Relaxed structures from a DFT study of interstitial O at the Σ5 (310)[001] symmetric tilt grain boundary in fcc Cu; one O atom per 0.20 nm² of boundary, pulled along its normal at 0 K with the lateral lattice held, 40-site bicrystal 3.6 Å across at its narrowest with boundaries 12 Å apart

They can include metastable forms, forms that only their symmetry keeps from distorting, and reference structures, such as a clean host or a free molecule. Many lattices were held, and may come from another functional. Learned potentials proposed many of the starting structures, and made any amorphous part.

A periodic cell (40 Cu and 2 O atoms), relaxed in RPBE with the lattice held, which leaves a compressive stress of 5.4 GPa along z:
42
Lattice="3.6793 0 0 0 5.8176 0 0 0 23.9425" pbc="T T T"
O 0.919 4.732 0.322
Cu 0.916 3.063 1.363
Cu 2.757 1.367 1.714
Cu 0.917 5.45 2.292
Cu 2.756 3.665 2.961
Cu 0.917 1.869 3.476
Cu 2.757 0.154 4.014
Cu 0.917 4.234 4.573
Cu 2.756 2.457 5.18
Cu 0.917 0.71 5.731
Cu 2.756 4.78 6.292
Cu 0.916 3.035 6.839
Cu 2.756 1.273 7.421
Cu 0.916 5.335 7.982
Cu 2.756 3.584 8.548
Cu 0.916 1.829 9.106
Cu 2.756 0.07 9.651
Cu 0.916 4.149 10.28
Cu 2.756 2.475 10.756
Cu 0.915 0.634 11.389
Cu 2.756 4.73 11.947
O 2.755 1.075 12.294
Cu 2.757 2.744 13.334
Cu 0.917 4.44 13.686
Cu 2.756 0.358 14.264
Cu 0.917 2.143 14.933
Cu 2.757 3.938 15.448
Cu 0.917 5.653 15.986
Cu 2.757 1.573 16.545
Cu 0.917 3.351 17.152
Cu 2.757 5.097 17.702
Cu 0.917 1.028 18.264
Cu 2.757 2.773 18.811
Cu 0.917 4.536 19.392
Cu 2.757 0.474 19.954
Cu 0.917 2.224 20.519
Cu 2.757 3.979 21.077
Cu 0.917 5.739 21.622
Cu 2.758 1.66 22.251
Cu 0.918 3.334 22.728
Cu 2.758 5.175 23.361
Cu 0.918 1.078 23.918

A periodic cell (40 Cu and 2 O atoms), relaxed in RPBE with the lattice held, which leaves a compressive stress of 0.6 GPa along z:
42
Lattice="3.6793 0 0 0 5.8176 0 0 0 24.6608" pbc="T T T"
O 0.913 4.679 0.331
Cu 0.914 3.018 1.404
Cu 2.754 1.321 1.795
Cu 0.915 5.398 2.364
Cu 2.754 3.621 3.067
Cu 0.915 1.838 3.578
Cu 2.754 0.122 4.14
Cu 0.915 4.212 4.719
Cu 2.755 2.442 5.34
Cu 0.915 0.706 5.898
Cu 2.755 4.783 6.484
Cu 0.916 3.043 7.047
Cu 2.755 1.291 7.64
Cu 0.916 5.364 8.214
Cu 2.755 3.614 8.805
Cu 0.916 1.87 9.375
Cu 2.755 0.117 9.936
Cu 0.916 4.21 10.563
Cu 2.756 2.532 11.081
Cu 0.916 0.7 11.699
Cu 2.755 4.788 12.306
O 2.757 1.131 12.661
Cu 2.754 2.792 13.735
Cu 0.915 4.49 14.126
Cu 2.755 0.413 14.694
Cu 0.915 2.189 15.398
Cu 2.754 3.973 15.909
Cu 0.914 5.689 16.47
Cu 2.754 1.599 17.05
Cu 0.914 3.369 17.67
Cu 2.754 5.105 18.229
Cu 0.914 1.028 18.815
Cu 2.754 2.767 19.377
Cu 0.914 4.52 19.971
Cu 2.754 0.446 20.545
Cu 0.914 2.197 21.136
Cu 2.754 3.94 21.706
Cu 0.914 5.693 22.267
Cu 2.754 1.6 22.894
Cu 0.914 3.278 23.413
Cu 2.753 5.111 24.03
Cu 0.914 1.023 24.637

A periodic cell (40 Cu and 2 O atoms), relaxed in RPBE with the lattice held, which leaves a tensile stress of 3.4 GPa along z:
42
Lattice="3.6793 0 0 0 5.8176 0 0 0 25.3791" pbc="T T T"
O 0.919 4.635 0.312
Cu 0.92 3 1.441
Cu 2.759 1.3 1.884
Cu 0.92 5.372 2.447
Cu 2.76 3.606 3.17
Cu 0.92 1.833 3.678
Cu 2.76 0.113 4.268
Cu 0.92 4.205 4.867
Cu 2.76 2.446 5.495
Cu 0.92 0.717 6.065
Cu 2.76 4.798 6.673
Cu 0.92 3.064 7.251
Cu 2.76 1.319 7.856
Cu 0.92 5.399 8.443
Cu 2.76 3.65 9.057
Cu 0.92 1.913 9.638
Cu 2.76 0.164 10.214
Cu 0.92 4.268 10.843
Cu 2.759 2.588 11.396
Cu 0.919 0.764 11.997
Cu 2.759 4.836 12.674
O 2.758 1.173 13.002
Cu 2.758 2.809 14.13
Cu 0.919 4.509 14.574
Cu 2.758 0.436 15.136
Cu 0.918 2.202 15.859
Cu 2.758 3.975 16.368
Cu 0.918 5.696 16.958
Cu 2.758 1.603 17.556
Cu 0.918 3.362 18.185
Cu 2.758 5.092 18.755
Cu 0.918 1.01 19.363
Cu 2.758 2.745 19.94
Cu 0.918 4.489 20.546
Cu 2.758 0.409 21.133
Cu 0.918 2.159 21.747
Cu 2.758 3.895 22.328
Cu 0.918 5.644 22.904
Cu 2.758 1.541 23.533
Cu 0.919 3.221 24.087
Cu 2.758 5.045 24.686
Cu 0.919 0.972 25.364

A periodic cell (40 Cu and 2 O atoms), relaxed in RPBE with the lattice held, which leaves a tensile stress of 5.9 GPa along z:
42
Lattice="3.6793 0 0 0 5.8176 0 0 0 26.0973" pbc="T T T"
Cu 0.916 0.897 0.043
O 0.916 4.529 0.17
Cu 0.916 3.036 1.484
Cu 2.756 1.315 2
Cu 0.916 5.411 2.628
Cu 2.755 3.659 3.281
Cu 0.916 1.906 3.794
Cu 2.756 0.172 4.433
Cu 0.916 4.254 5.038
Cu 2.756 2.509 5.662
Cu 0.916 0.787 6.243
Cu 2.756 4.869 6.872
Cu 0.916 3.137 7.458
Cu 2.756 1.398 8.073
Cu 0.916 5.483 8.67
Cu 2.756 3.733 9.301
Cu 0.916 2 9.886
Cu 2.756 0.246 10.471
Cu 0.916 4.367 11.11
Cu 2.756 2.694 11.681
Cu 0.916 0.848 12.271
Cu 2.756 4.915 13.09
O 2.757 1.285 13.219
Cu 2.756 2.777 14.533
Cu 0.916 4.497 15.048
Cu 2.756 0.402 15.677
Cu 0.916 2.154 16.329
Cu 2.756 3.907 16.842
Cu 0.916 5.641 17.482
Cu 2.756 1.56 18.087
Cu 0.916 3.305 18.711
Cu 2.756 5.027 19.292
Cu 0.916 0.944 19.92
Cu 2.755 2.677 20.507
Cu 0.916 4.415 21.121
Cu 2.755 0.33 21.719
Cu 0.916 2.081 22.351
Cu 2.755 3.814 22.936
Cu 0.916 5.567 23.52
Cu 2.755 1.447 24.159
Cu 0.915 3.118 24.73
Cu 2.755 4.964 25.319

A periodic cell (40 Cu and 2 O atoms), relaxed in RPBE with the lattice held, which leaves a tensile stress of 7.9 GPa along z:
42
Lattice="3.6793 0 0 0 5.8176 0 0 0 26.8156" pbc="T T T"
Cu 0.913 0.829 0.115
O 0.913 4.453 0.069
Cu 0.913 3.09 1.528
Cu 2.753 1.359 2.121
Cu 0.913 5.47 2.8
Cu 2.753 3.725 3.398
Cu 0.913 1.99 3.914
Cu 2.753 0.245 4.598
Cu 0.913 4.318 5.208
Cu 2.753 2.582 5.829
Cu 0.913 0.862 6.421
Cu 2.753 4.945 7.068
Cu 0.913 3.212 7.662
Cu 2.753 1.48 8.28
Cu 0.913 5.566 8.888
Cu 2.753 3.812 9.539
Cu 0.913 2.082 10.132
Cu 2.753 0.33 10.711
Cu 0.913 4.453 11.358
Cu 2.753 2.785 11.962
Cu 0.913 0.923 12.536
O 2.752 1.365 13.475
Cu 2.753 4.989 13.524
Cu 2.753 2.727 14.936
Cu 0.914 4.456 15.529
Cu 2.753 0.346 16.209
Cu 0.914 2.09 16.806
Cu 2.753 3.827 17.322
Cu 0.914 5.571 18.006
Cu 2.753 1.498 18.617
Cu 0.913 3.234 19.237
Cu 2.753 4.954 19.829
Cu 0.913 0.872 20.476
Cu 2.753 2.604 21.07
Cu 0.913 4.337 21.688
Cu 2.753 0.251 22.297
Cu 0.913 2.005 22.948
Cu 2.753 3.735 23.54
Cu 0.913 5.487 24.119
Cu 2.753 1.364 24.767
Cu 0.913 3.033 25.371
Cu 2.753 4.895 25.944

A periodic cell (40 Cu and 2 O atoms), relaxed in RPBE with the lattice held, which leaves a tensile stress of 7.1 GPa along z:
42
Lattice="3.6793 0 0 0 5.8176 0 0 0 27.5339" pbc="T T T"
Cu 0.911 0.391 0.731
Cu 0.911 3.083 1.624
Cu 2.751 1.322 2.377
Cu 0.912 5.412 3.121
Cu 2.752 3.688 3.595
Cu 0.912 1.979 4.119
Cu 2.751 0.214 4.859
Cu 0.912 4.276 5.449
Cu 2.751 2.55 6.034
Cu 0.912 0.829 6.637
Cu 2.751 4.901 7.295
Cu 0.912 3.167 7.872
Cu 2.751 1.443 8.48
Cu 0.912 5.533 9.087
Cu 2.751 3.765 9.738
Cu 0.912 2.035 10.343
Cu 2.751 0.292 10.917
Cu 0.912 4.412 11.486
Cu 2.751 2.701 12.129
Cu 0.912 0.879 12.758
O 2.752 1.456 13.772
Cu 2.752 5.281 14.351
Cu 2.752 2.743 15.343
Cu 0.912 4.484 16.062
Cu 2.752 0.392 16.768
Cu 0.912 2.121 17.284
Cu 2.752 3.84 17.807
Cu 0.912 5.604 18.527
Cu 2.752 1.538 19.118
Cu 0.912 3.27 19.711
Cu 2.752 4.994 20.312
Cu 0.913 0.924 20.966
Cu 2.752 2.66 21.546
Cu 0.912 4.387 22.155
Cu 2.752 0.296 22.758
Cu 0.912 2.07 23.409
Cu 2.752 3.804 24.022
Cu 0.912 5.544 24.601
Cu 2.752 1.425 25.137
Cu 0.912 3.159 25.797
Cu 2.752 4.945 26.457
O 0.91 4.316 27.515

A periodic cell (40 Cu and 2 O atoms), relaxed in RPBE with the lattice held, which leaves a tensile stress of 7.5 GPa along z:
42
Lattice="3.6793 0 0 0 5.8176 0 0 0 28.2522" pbc="T T T"
Cu 0.918 0.201 0.887
Cu 0.914 3.115 1.706
Cu 2.756 1.285 2.483
Cu 0.916 5.379 3.272
Cu 2.755 3.654 3.701
Cu 0.916 1.954 4.229
Cu 2.756 0.184 4.996
Cu 0.916 4.241 5.587
Cu 2.756 2.52 6.161
Cu 0.917 0.797 6.771
Cu 2.756 4.863 7.438
Cu 0.916 3.127 8.017
Cu 2.757 1.406 8.622
Cu 0.916 5.5 9.227
Cu 2.756 3.722 9.885
Cu 0.917 1.988 10.507
Cu 2.756 0.258 11.091
Cu 0.916 4.375 11.599
Cu 2.757 2.627 12.285
Cu 0.916 0.882 12.97
O 2.764 1.553 14.08
Cu 2.764 5.597 14.996
Cu 2.767 2.719 15.819
Cu 0.926 4.536 16.599
Cu 2.766 0.444 17.38
Cu 0.927 2.169 17.816
Cu 2.766 3.869 18.343
Cu 0.927 5.64 19.107
Cu 2.766 1.582 19.698
Cu 0.927 3.305 20.273
Cu 2.766 5.027 20.884
Cu 0.927 0.961 21.549
Cu 2.766 2.696 22.128
Cu 0.927 4.418 22.734
Cu 2.767 0.323 23.338
Cu 0.927 2.101 23.996
Cu 2.766 3.835 24.62
Cu 0.928 5.565 25.205
Cu 2.767 1.448 25.708
Cu 0.928 3.198 26.397
Cu 2.769 4.936 27.086
O 0.915 4.262 28.201

A periodic cell (40 Cu and 2 O atoms), relaxed in RPBE with the lattice held, which leaves a tensile stress of 8.7 GPa along z:
42
Lattice="3.6793 0 0 0 5.8176 0 0 0 27.1748" pbc="T T T"
O 0.918 4.426 0.035
Cu 0.917 0.785 0.203
Cu 0.915 3.116 1.554
Cu 2.755 1.386 2.189
Cu 0.916 5.5 2.877
Cu 2.755 3.758 3.461
Cu 0.916 2.029 3.98
Cu 2.756 0.28 4.681
Cu 0.916 4.351 5.293
Cu 2.756 2.617 5.912
Cu 0.916 0.898 6.511
Cu 2.756 4.979 7.164
Cu 0.916 3.247 7.764
Cu 2.756 1.516 8.383
Cu 0.916 5.602 8.996
Cu 2.756 3.845 9.657
Cu 0.917 2.117 10.254
Cu 2.757 0.369 10.827
Cu 0.917 4.487 11.471
Cu 2.757 2.819 12.107
Cu 0.917 0.949 12.667
O 2.756 1.389 13.621
Cu 2.757 5.033 13.787
Cu 2.757 2.701 15.14
Cu 0.917 4.429 15.778
Cu 2.757 0.314 16.466
Cu 0.918 2.057 17.049
Cu 2.758 3.787 17.569
Cu 0.917 5.536 18.27
Cu 2.757 1.464 18.88
Cu 0.917 3.198 19.501
Cu 2.757 4.918 20.1
Cu 0.917 0.837 20.751
Cu 2.757 2.569 21.351
Cu 0.917 4.3 21.971
Cu 2.756 0.214 22.585
Cu 0.916 1.971 23.245
Cu 2.756 3.699 23.845
Cu 0.916 5.448 24.415
Cu 2.756 1.329 25.06
Cu 0.917 2.997 25.695
Cu 2.756 4.868 26.258

A periodic cell (40 Cu and 2 O atoms), relaxed in RPBE with the lattice held, which leaves a tensile stress of 7.4 GPa along z:
42
Lattice="3.6793 0 0 0 5.8176 0 0 0 27.3543" pbc="T T T"
Cu 0.915 0.855 0.084
O 0.913 4.482 0.104
Cu 0.915 3.061 1.509
Cu 2.755 1.329 2.082
Cu 0.915 5.432 2.752
Cu 2.755 3.685 3.361
Cu 0.915 1.942 3.876
Cu 2.754 0.198 4.551
Cu 0.915 4.27 5.16
Cu 2.754 2.532 5.772
Cu 0.915 0.809 6.367
Cu 2.754 4.884 7.013
Cu 0.915 3.148 7.605
Cu 2.754 1.418 8.216
Cu 0.915 5.511 8.817
Cu 2.755 3.736 9.467
Cu 0.915 1.999 10.092
Cu 2.754 0.263 10.677
Cu 0.915 4.381 11.186
Cu 2.754 2.636 11.866
Cu 0.915 0.885 12.549
O 2.751 1.531 13.647
Cu 2.754 5.548 14.531
Cu 2.755 2.692 15.371
Cu 0.915 4.492 16.137
Cu 2.755 0.4 16.917
Cu 0.915 2.125 17.36
Cu 2.755 3.825 17.884
Cu 0.915 5.591 18.642
Cu 2.754 1.534 19.233
Cu 0.915 3.256 19.817
Cu 2.754 4.977 20.42
Cu 0.915 0.903 21.079
Cu 2.755 2.636 21.658
Cu 0.915 4.364 22.27
Cu 2.755 0.28 22.88
Cu 0.915 2.034 23.53
Cu 2.755 3.763 24.116
Cu 0.915 5.511 24.695
Cu 2.755 1.391 25.343
Cu 0.915 3.064 25.938
Cu 2.755 4.919 26.521
